According to r²SCAN+rVV10, platinum (111) surface, bare before adsorption, with 1.2 × 10¹⁴ Br atoms/cm² adsorbed (0.80 nm² slab cell) (remark: from a provisional projection; r2SCAN+rVV10's magnetism here may be an artefact) has an average per-bond ICOHP of a 3-fold platinum-coordinated bromine adatom at an fcc site (Br–Pt bonds) of -1.67 eV and an ICOBI_avg(Br–Pt) for fcc-hollow Br adatoms each bound to 3 Pt of 0.26.